Calculated properties

Calculations on a Zn atom (bonded to 5 O at 1.96 to 2.23 Å) in InGaZnO$_{4}$ (amorphous, quench rate = 3 K/ps) (pristine structure from quench run 6) with r²SCAN (remark: such values missed their lab check; a learned potential made the glass) yield a ⁶⁷Zn quadrupole coupling C_Q (eQV_zz/h) of -14.6 MHz and a quadrupolar asymmetry of 0.41.
With r²SCAN, we obtain for a Zn atom (bonded to 4 O; 3.78 Å from the defect) at an O vacancy (charge +2; the missing O was bonded to 1 Ga and 2 Zn; nearest metals Ga at 2.4 Å, Zn at 2.7 Å, Zn at 2.7 Å, Zn at 2.7 Å and Zn at 2.8 Å) in amorphous Ga-Zn oxide (Ga:Zn = 1:5) (remark: such values missed their lab check; a learned potential made the glass) a ⁶⁷Zn quadrupole coupling C_Q (eQV_zz/h) of 28.9 MHz and a quadrupolar asymmetry of 0.28.